Computed values

Within GGA-PBEsol, TiO2 (C2/c) is found to have a shortest distance from Ti to another atom of 1.801 Å.